Simulation summary

Task: estimate the DFT (r2SCAN) result for ordered LaIn<sub>0.5</sub>Ga<sub>0.5</sub>O<sub>3</sub> (C2/m).
Answer: mean electron mass 0.45 electron masses

Q: What does vdW-DF3-opt1 give for the YSbS<sub>3</sub>(010) surface (P2<sub>1</sub>/m) (t<sub>film</sub> = 12.2 Å)?
A: The ionization potential is 5.18 eV.

Q: What does BEEF-vdW give for a neutral O monovacancy (V<sub>O</sub>) (site 3 of 8) in NbTi<sub>3</sub>O<sub>8</sub> (Cm) (36 atoms per supercell, pure elements as reference) (remark: doubtful: it includes the strain energy of another functional's geometry)?
A: The defect formation energy is 5.15 eV.

Task: estimate the hybrid DFT (HSE06) result for the SrNi<sub>2</sub>Si<sub>2</sub>N(100) surface (I4/mmm) (t<sub>film</sub> = 5.7 Å).
Answer: density of states within about 0.2 eV of the Fermi level 0.291 states/eV per atom